Computed values

epsilon-In2S3 (0001), 8.9 Å thick layer
functional: DFT (PBE)
ionization energy: 6.85 eV

Cd2SeS in No. 115, neutral cadmium vacancy (next to 4 Se), calculated in a cell of 24 atoms
functional: DFT (PBE)
remark: doubtful
net spin moment of the cell: 0.018 μB

FeRhSi in No. 189
functional: r2SCAN meta-GGA
density of states within about 0.4 eV of the Fermi level: 0.562 states/eV per atom
spin polarisation near the Fermi level: -61.97 %
largest spin moment on one atom: 2.904 μB

VCr in No. 221
functional: DFT-LDA
remark: doubtful: it includes the strain energy of another functional's geometry
energy of mixing from V and Cr in the Im-3m structure: -90.82 meV/atom

NbW3S2Se6 in No. 156, tellurium atom occupying a selenium lattice site (site 1 of 6), 1-in-18 replacement
functional: r2SCAN+D3(BJ)
lattice constant a: 3.310 Å
lattice constant c: 25.76 Å
mean distance from the doped site to its 3 nearest neighbours: 2.705 Å
change in volume per atom: 1.077 %

theta-Al2O3, neutral oxygen vacancy (site 1 of 3), calculated in a cell of 30 atoms
functional: HSE06@PBE
calculated widest gap near the Fermi level: 4.366 eV
calculated gap between filled and empty levels: 4.366 eV
experiment: undoped Al2O3 (θ, C2/m): band gap = 7.4 eV

TiIrO4 (010) in No. 14, 9.2 Å thick layer
functional: DFT (PBEsol)
surface energy: 1.51 J/m²

Hf2SSe3 in P3m1, I substituting for S, 1 in 4
functional: DFT (PBEsol)
remark: doubtful: it includes the strain energy of another functional's geometry
substitution energy: 0.80 eV

La2MgIn9 in No. 164, neutral magnesium self-interstitial, 36-atom supercell, elemental reference states
functional: SevenNet-0 (machine-learned potential)
formation energy: 0.15 eV

CuZnO2 in No. 115, manganese atom occupying a zinc lattice site, 1-in-8 replacement
functional: r2SCAN meta-GGA
density of states within about 0.4 eV of the Fermi level: 0.284 states/eV per atom
spin polarisation near the Fermi level: -78.21 %
net spin moment of the cell: 6.999 μB
largest spin moment on one atom: 1.562 μB

Mo3SeS5 in No. 8, 2D sheet, 1-layer slab
functional: HSE06@PBE
calculated band gap: 2.27 eV

LiScO2 (001) in No. 92, 6.6 Å thick layer
functional: r2SCAN meta-GGA
electron affinity: 1.33 eV